First-principles data

With rev-vdW-DF2, we obtain for CH2C(CH)OH on Ru(10-11) a shortest adsorbate-to-substrate C–Ru bond distance of 2.05 Å, a shortest adsorbate-to-substrate H–Ru bond distance of 1.98 Å, a longest C–H bond in the adsorbed species of 1.15 Å, a longest intra-adsorbate C-C bond length of 1.46 Å, a C-O bond length of the adsorbed species of 1.36 Å and an O-H bond length of the adsorbed species of 0.98 Å.
With rev-vdW-DF2, we obtain for cyclo[C(CCH2)CHCHCHCH] on Ru/Si-terminated CsCl-type RuSi(110) a shortest adsorbate-to-substrate C–Ru bond distance of 2.20 Å, a shortest adsorbate-to-substrate C–Si bond distance of 1.90 Å and a longest intra-adsorbate C-C bond length of 1.51 Å.
Calculations on SiMe3(NHSiMe3) adsorbed on bare RuO2(110) (coverage 0.85 per nm², intact) with r²SCAN+rVV10 (remark: the slab's magnetism is unchecked; the slab's magnetism is probably much exaggerated) yield a shortest C(adsorbate)-Ru(surface) bond length of 2.51 Å, a shortest N(adsorbate)-Ru(surface) bond length of 2.38 Å, a shortest H(adsorbate)-Ru(surface) bond length of 2.07 Å, a shortest H···O hydrogen-bond distance (adsorbate N-H donor) of 2.02 Å, a largest Δd(Si-N) on adsorption of 0.082 Å and a largest Δd(N-H) on adsorption of 0.026 Å.
Calculations on CF3COOH adsorbed on bare RuAl(110) (coverage 1.00 per nm², intact) with vdW-DF2 yield a shortest C(adsorbate)-Ru(surface) bond length of 2.13 Å.